Calculated properties

compound  space group  system  functional  remark  result
intermediate in the aqueous cleavage of the In-P bond of In(OH)₂(H₂O)-PH₂ (a cluster model of InP) by acid hydrolysis with H₃O⁺  -  3 further explicit waters, etchant at 1 mol/L, hydrolysis; at this point: with the bond whole and no new group other than water on the metal  ωB97M-V/SMD//B3LYP-D4  -  In-P Wiberg bond order (bond to the leaving group) 0.48
aluminium nitride (AlN)  P6₃mc  Na replacing Al at a screw-type threading dislocation with a c-type Burgers vector, Burgers vector b = [0001], ξ ∥ [0001], most stable core structure found, defect spacing of 10.0 Å along the dislocation line  HSE06 on r2SCAN geometries  not checked against measurements  most stable charge state (at the core, Fermi level at mid-gap) -2 e; most stable charge state (in the bulk, Fermi level at mid-gap) -2 e; transition level above the bulk valence band (+2/-1, at the core) 2.21 eV; transition level above the bulk valence band (-1/-2, at the core) 2.67 eV; transition level above the bulk valence band (+1/-1, in the bulk) 1.16 eV; transition level above the bulk valence band (-1/-2, in the bulk) 1.83 eV